Task: estimate the r2SCAN+rVV10 result for monoclinic SnSSe in C2/m (-1% [010] uniaxial strain) (remark: doubtful: it includes the strain energy of another functional's geometry).
Answer: energy relative to the unstrained cell 0.303 meV/atom

Q: What does GGA-PBEsol give for orthorhombic GaNi2As in Pmc21 (ε_biax = +1% in the (001) plane)?
A: The lattice constant a is 3.555 Å, the lattice constant b is 5.737 Å, the lattice constant c is 5.231 Å, the density is 8.156 g/cm³, the mean distance to the nearest neighbour is 2.334 Å and the shortest distance from Ga to its first shell of neighbours is 2.368 Å.

Task: estimate the AM05 result for tetragonal Cu7Ag2Pt3 in P-4m2 (remark: doubtful: it includes the strain energy of another functional's geometry).
Answer: energy of formation -0.1 eV/atom

Task: estimate the GGA-PBEsol result for monoclinic Te2P2O9 in Cc (+0.5% [100] uniaxial strain) (remark: doubtful).
Answer: mean electron mass 2.26 m_e